Computed values

DFT (r2SCAN) gives the O2 interstitial in amorphous In2O3 (charge -2, as a peroxide ion, with O bonded to In at 2.11 Å, In at 2.19 Å, and O bonded to In at 2.26 Å, In at 2.26 Å) (remark: a learned potential made the glass; in a larger cell the conduction band may take its electrons) a r(O–O) of 1.470 Å, an ω_max of the defect (harmonic, host fixed) of 881 1/cm and a ⟨q_Bader⟩ of those O atoms of -0.70 e.